Simulation summary

We ran transition-state theory on r2SCAN+rVV10 (no better than guessing on published processes) on the initial uptake of MoO2Cl2 after the inhibitor 3-hexyne (100 Pa; a layer with a one-molecule gap in each cell wherever it stays) on bare Mo(110) surface relative to amorphous TiO$_2$ with 4.1 OH nm⁻² (precursor supplied at 10 Pa) (remark: this method missed its lab check on sticking probabilities; first steps on ideal surfaces, not a film's selectivity; one patch of a glass that a learned potential made; this approach missed its lab check on selectivity; uptake on Mo(110) may be too high; uptake on TiO2 is rough) and found that its log10[uptake rate on Mo(110) / uptake rate on TiO$_2$] at 250 °C is 0.0, its log10[uptake rate on Mo(110) / uptake rate on TiO$_2$] at 400 °C is 0.0 and its log10[uptake rate on Mo(110) / uptake rate on TiO$_2$] at 550 °C is 0.1.